Computed values

formula & symmetry & method & field gradient Vzz at As [10²¹ V/m²] & asymmetry η of the gradient at As & quadrupole resonance frequency of ⁷⁵As [MHz] & quadrupole coupling of ⁷⁵As [MHz] \\
\hline
Cs$_{2}$SiAs$_{2}$ & Ibam & r2SCAN+rVV10 & -16.29 & 0.97 & 70.24 & 122.5 \\
As$_{2}$O$_{2}$S & Pmn2$_{1}$ & r2SCAN+rVV10 & -23.85 & 0.38 & 91.79 & 179.38 \\